Compound & Symmetry & System & Theory & Remark & Result \\
\hline
Ni2Se3 & R-3c & (10-11) surface, 7.5 Å film & DFT (LDA) & - & D(E) averaged from about 0.2 eV below to about 0.2 eV above E$_F$ 0.726 states/eV per atom \\
Ir7Rh3 & C2/m & (110) surface, 11.0 Å film & DFT-r2SCAN & - & D(E) averaged from about 0.2 eV below to about 0.2 eV above E$_F$ 1.161 states/eV per atom \\
MnAl4 & I4/m & (110) surface, 4.4 Å film & PBEsol+SOC & - & D(E) averaged from about 0.2 eV below to about 0.2 eV above E$_F$ 0.507 states/eV per atom; maximum site-projected spin moment 2.230 Bohr magnetons; maximum absolute site-resolved orbital moment m$_{orb}$ 0.020 Bohr magnetons \\
Fe-Pt compound Fe$_3$Pt$_2$ & - & slab cut parallel to the (001) plane, approx. thickness: 9 Å, orientation: {100} (parent cubic basis), substitution: Co for outermost Fe & vdW-DF-cx+SOC & - & D(E) averaged from about 0.2 eV below to about 0.2 eV above E$_F$ 1.404 states/eV per atom; maximum site-projected spin moment 2.826 Bohr magnetons; maximum absolute site-resolved orbital moment m$_{orb}$ 0.095 Bohr magnetons \\
TiNb2Mo6 & P-1 & (001) surface, 15.1 Å film & DFT (LDA) & - & D(E) averaged from about 0.2 eV below to about 0.2 eV above E$_F$ 0.817 states/eV per atom \\
orthorhombic ZrMoGe (zirconium molybdenum germanide) & #62 & (100) facet, 7.0 Å thick film & DFT-HSE06 & - & D(E) averaged from about 0.2 eV below to about 0.2 eV above E$_F$ 0.478 states/eV per atom \\
orthorhombic ZrNi$_5$B$_2$ (zirconium nickel boride) & #71 & (100) facet, 8.4 Å thick film & EV93 & - & D(E) averaged from about 0.2 eV below to about 0.2 eV above E$_F$ 0.529 states/eV per atom \\
trigonal C$_2$Hf$_3$S$_2$Sc(11$\bar{2}$0) surface & #156 & 8.4 Å thick film & DFT-PBEsol & - & D(E) averaged from about 0.2 eV below to about 0.2 eV above E$_F$ 0.495 states/eV per atom \\
rhombohedral Zr$_3$TaS$_8$ (zirconium tantalum sulfide) & #166 & nanosheet, 3-layer & DFT-PBEsol & - & D(E) averaged from about 0.2 eV below to about 0.2 eV above E$_F$ 0.341 states/eV per atom \\
hexagonal V-Ni-Ga compound VNiGa(11$\bar{2}$0) surface & #194 & 8.2 Å thick film & DFT-HSE06 & - & D(E) averaged from about 0.2 eV below to about 0.2 eV above E$_F$ 0.409 states/eV per atom \\
monoclinic Pd-Au-Cu-Zn compound PdAu$_2$Cu$_2$Zn$_2$(001) surface & #12 & 18.8 Å thick film & optB88-vdW & - & D(E) averaged from about 0.2 eV below to about 0.2 eV above E$_F$ 0.271 states/eV per atom \\
AuAgCu2 & Pmmm & (110) surface, 8.8 Å film & rVV10 & doubtful & D(E) averaged from about 0.2 eV below to about 0.2 eV above E$_F$ 0.405 states/eV per atom \\
cubic LiNi$_2$Si (lithium nickel silicide) & #225 & (110) facet, 7.7 Å thick film & DFT-PBEsol & - & D(E) averaged from about 0.2 eV below to about 0.2 eV above E$_F$ 0.440 states/eV per atom \\
tetragonal C$_2$HfN$_2$Ti$_3$ & #99 & - & MS1 & - & D(E) averaged from about 0.2 eV below to about 0.2 eV above E$_F$ 0.259 states/eV per atom \\
orthorhombic V-Pd compound VPd$_2$(100) surface & #71 & 12.1 Å thick film & DFT-HSE06 & - & D(E) averaged from about 0.2 eV below to about 0.2 eV above E$_F$ 0.573 states/eV per atom \\
monoclinic VP$_4$ (vanadium phosphide) & #15 & (001) facet, 5.4 Å thick film & DFT-HSE06 & - & D(E) averaged from about 0.2 eV below to about 0.2 eV above E$_F$ 0.202 states/eV per atom \\
Au-Al compound Au$_2$Al & - & slab cut parallel to the (110) plane, thickness ≈ 10 Å, Ag substituted for the outermost Au & DFT-r2SCAN & - & D(E) averaged from about 0.2 eV below to about 0.2 eV above E$_F$ 0.259 states/eV per atom \\
Cs2TcBr4I2 & I4/mmm & (100) surface, 7.8 Å film & rev-vdW-DF2 & - & D(E) averaged from about 0.2 eV below to about 0.2 eV above E$_F$ 1.573 states/eV per atom \\
tetragonal SbTeY$_2$(110) surface & #123 & 15.3 Å thick film & HISS+SOC & doubtful & D(E) averaged from about 0.2 eV below to about 0.2 eV above E$_F$ 0.356 states/eV per atom \\
hexagonal Y$_3$PtAl$_3$Ge$_2$ (yttrium platinum aluminum germanide) & #189 & (10$\bar{1}$0) facet, 12.0 Å thick film & DFT-r2SCAN & - & D(E) averaged from about 0.2 eV below to about 0.2 eV above E$_F$ 0.215 states/eV per atom \\
Nb5WMo4 & P4/mmm & (101) surface, 9.4 Å film & DFT-PBEsol & - & D(E) averaged from about 0.2 eV below to about 0.2 eV above E$_F$ 0.933 states/eV per atom \\
Ti-Ir-Pt compound Ti$_3$Ir$_2$Pt & - & slab cut parallel to the (101) plane, thickness ≈ 11 Å, indexed as {301} in the underlying tetragonal cell & vdW-DF2 & - & D(E) averaged from about 0.2 eV below to about 0.2 eV above E$_F$ 0.953 states/eV per atom \\
orthorhombic YCo$_2$AlC (yttrium cobalt aluminum carbide) & #63 & (100) facet, 5.7 Å thick film & DFT-HSE06 & - & D(E) averaged from about 0.2 eV below to about 0.2 eV above E$_F$ 0.420 states/eV per atom \\
monoclinic Sr-Ca-Au compound Sr$_4$Ca$_3$Au$_2$ & #12 & - & DFT-HSE06 & - & D(E) averaged from about 0.2 eV below to about 0.2 eV above E$_F$ 0.760 states/eV per atom \\